transition-state theory on optB88-vdW//r2SCAN+rVV10 run on TiN(111), with a full layer of O in the places of the next N, and H on one O in three, carrying the product of O-H* + CoCp(CO)2 → O-Co(CO)2* + CpH, reaction Co(CO)2* + H2 → Co(CO)(H2)* + CO, 0.93 nm² cell, gas at 10 Pa (remark: not checked against measurements; the precursor's own reaction is doubtful) finished: log10(k_−1/s⁻¹) for the reverse step at 250 °C = 11.6, E_A (Arrhenius) for volatile product desorption at 250 °C = 0.26 eV, log10(k_des/s⁻¹) of the gaseous product at 250 °C = 11.9, log10 of the reactive sticking probability at 250 °C = -11.6
transition-state theory on r2SCAN+rVV10 run on W (110), bare, reaction MoCp2H2 → MoH(C5H5)2* + H* (MoCp2H2 = bis(cyclopentadienyl)dihydridomolybdenum) at a full inhibitor layer of aniline (bound by aniline → C6H6N* + ½ H2; 2.7 per nm²), less one molecule per cell,, 1.48 nm² cell, gas at 10 Pa (remark: not checked against measurements; from a constrained structure, not a true saddle; other bonds change too; with estimated vibrations) finished: log10(k_−1/s⁻¹) for the reverse step at 250 °C = 9.7